Calculations on chalcopyrite CuGaTe2 (space group I-42d) (+1% uniaxial strain along [110]) with GW (G₀W₀@PBE) yield a calculated minimum direct energy gap of 0.928 eV. Measurements on unstrained CuGaTe2 (chalcopyrite, I-42d) find a band gap of 1.23 eV.
With HSE06+D3, we obtain for C$_{4}$O$_{2}$S$_{4}$ (space group P2$_{1}$/c, monoclinic) (at 0.5 GPa) a calculated minimum direct energy gap of 3.561 eV and a reciprocal of the direction-averaged inverse hole effective mass of 3.599 mₑ.
With HSE06, we obtain for ordered Ga$_{0.625}$Al$_{0.375}$P (space group Amm2, orthorhombic) (-1% uniaxial strain along [001]) a calculated minimum direct energy gap of 2.195 eV, a strain-induced change in total energy of 0.652 meV atom⁻¹ and a stress along the uniaxial loading direction (positive for tension) of -0.995 GPa.
Calculations on CsGeBiCl$_{6}$ (space group P312, trigonal) (on the lattice of CsGeBiBr6) with HISS yield a calculated minimum direct energy gap of 4.258 eV.
Calculations on YScCu$_{2}$O$_{4}$ (space group P$\bar{3}$m1, trigonal) with HSE06 yield a calculated minimum direct energy gap of 3.989 eV.
With PBEsol, we obtain for NaLiRaSnSe$_{4}$ (space group I$\bar{4}$, tetragonal) (-1.6% biaxial strain in the (001) plane) a calculated minimum direct energy gap of 1.909 eV.
With HSE12s, we obtain for C8H8Fe2N8O4S2 (space group P-1) (at 0.5 GPa) (remark: doubtful: a label or description may not fit the structure that was computed) a calculated minimum direct energy gap of 2.876 eV.
Calculations on Mg$_{5}$ZnSe$_{3}$Te$_{3}$ (space group P3m1, trigonal) (+1.5% biaxial strain in the (11-20) plane, other dimensions held) with TPSSh yield a calculated minimum direct energy gap of 2.354 eV.
With SCAN, we obtain for CdAl$_{4}$P$_{4}$S (space group R3m, rhombohedral) a calculated minimum direct energy gap of 2.824 eV.
Calculations on post-aragonite CaCO$_{3}$ (at 8 GPa) with HSE06 yield a calculated minimum direct energy gap of 6.458 eV.
With TASK, we obtain for AlVO4 (space group Cmcm) a calculated minimum direct energy gap of 3.813 eV.
With HSE06, we obtain for BeSb$_{2}$ (space group P2$_{1}$/c, monoclinic) (at 5 GPa) a calculated minimum direct energy gap of 1.090 eV and a reciprocal of the direction-averaged inverse hole effective mass of 0.245 mₑ.
With HSE06, we obtain for Ag2CdSiS2Se2 (space group C2) a calculated minimum direct energy gap of 1.873 eV and a reciprocal of the direction-averaged inverse hole effective mass of 1.002 mₑ.
With HSE06, we obtain for K$_{5}$Co$_{2}$S$_{4}$Br (space group I4mm, tetragonal) a calculated minimum direct energy gap of 3.730 eV and a maximum local spin moment of 2.470 Bohr magnetons.
Calculations on HfP2O6F2 (space group P-3m1) with LDA yield a calculated minimum direct energy gap of 4.789 eV.
With LDA, we obtain for Al7N3P3As (space group Imm2) (on the lattice of Ga7N3P3As) (remark: doubtful: the gap is so narrow that the bands may be crossed or inverted) a calculated minimum direct energy gap of 0.224 eV.